Computed values

Task: estimate the HSE06 result for the (001) surface of Cu2Al2Te3S (C2) (ending in Te over Al, from the bulk band edges).
Answer: valence band maximum below the vacuum level 5.63 eV

Task: estimate the HSE06 result for the (001) surface plane of BaBiBS4 (C2/m, No. 12) (2 S termination above B, from the bulk band edges).
Answer: valence band maximum below the vacuum level 6.37 eV

Task: estimate the HSE06 result for the (001) surface of SrCuO2(O2) (P-1) (ending in O over O and SrO, from the bulk band edges).
Answer: valence band maximum below the vacuum level 6.26 eV

Task: estimate the r²SCAN+rVV10 result for the (10-1) surface plane of C16H36Ag2N4O5 (C2, No. 5) (H (out of 3 H) termination above H (out of CH3O), C, CH2O (out of CH3O), 2 H, 2 H (out of 3 H) and O, from the bulk band edges).
Answer: valence band maximum below the vacuum level 5.05 eV

Task: estimate the r2SCAN result for the (010) surface plane of BaAg2SnS4 (I222, No. 23) (2 S termination above BaAg2Sn, from the bulk band edges).
Answer: valence band maximum below the vacuum level 5.16 eV

Q: What does HSE06 give for the (101) surface plane of Ca5SnTe6 (C2/m, No. 12) (Ca2Te2 (out of Ca5SnTe6) termination above Ca5SnTe6, from the bulk band edges)?
A: The valence band maximum below the vacuum level is 4.57 eV.

Q: What does HSE06 give for the (001) surface plane of GaTi2V2Se8 (Imm2, No. 44) (2 Se termination above 2 Se and 2 Ti, from the bulk band edges)?
A: The valence band maximum below the vacuum level is 5.81 eV.

Q: What does r2SCAN give for the (100) surface of Ba7SrTi8O24 (I4mm) (ending in Ba7SrO8 over Ti8O16, from the bulk band edges)?
A: The valence band maximum below the vacuum level is 3.03 eV.

Q: What does r²SCAN+U give for the (20-1) surface plane of PbFe2(AsO4)2(OH)2 (C2/m, No. 12) (half a plane of PbFe2 termination above 2 O, from the bulk band edges)?
A: The valence band maximum below the vacuum level is 7.32 eV.

Q: What does HSE06 give for the (-221) surface plane of Mg4TiN4 (P-1, No. 2) (MgN (out of Mg4TiN4) termination above Mg3TiN3 (out of Mg4TiN4) and Mg4TiN4, from the bulk band edges)?
A: The valence band maximum below the vacuum level is 5.11 eV.

Experimentally, SiC (phase not stated) has an ionisation energy of 6.5 eV (approximate value).
Task: estimate the r2SCAN result for the (11-20) surface plane of 21R-SiC (SiC termination above SiC, from the bulk band edges).
Answer: valence band maximum below the vacuum level 6.13 eV

Task: estimate the r²SCAN+rVV10 result for the (110) surface plane of Ag2GeTe2S (Cmc21, No. 36) (GeTeS termination above Ag, from the bulk band edges).
Answer: valence band maximum below the vacuum level 5.20 eV